First-principles data

1. Ni7Sc4Ge6 (#229): r2SCAN (remark: metallic, and in good metals electrons carry most of the heat) ratio of bulk modulus to shear modulus 2.00, compressional wave velocity 5.74 km/s, shear sound velocity 3.15 km/s, v_m 3.51 km/s, θ_D 430 K, minimum lattice thermal conductivity 1.1 W/mK
2. InRh2Ca (#225): r2SCAN average volume per atom 17.6 A^3/atom
3. IrPt3Zn4 (P4/mmm): r2SCAN L* (CIELAB colour) 81, a* value 3, colour coordinate b* 6, CIE 1976 a,b chroma 7
4. Pd9Hf2Te (#123): r2SCAN modulus of rigidity 51.4 GPa, E-modulus 139 GPa, Poisson ratio 0.36, ρ_calc 12.3 g/cm^3, bulk modulus 160 GPa, universal anisotropy index (5G_V/G_R + K_V/K_R − 6) 0.55